- manganese indium bromide (MnIn3Br5) (space group I4/mcm, tetragonal): r2SCAN+U+rVV10 hole mass (in the ab plane) 0.43 m_e, hole mass (along c) 6.8 m_e
- CuCrHfS4 (space group Imma): r2SCAN hole mass (along b) 0.72 m_e, hole mass (along c) 0.90 m_e, hole mass (along a) 0.90 m_e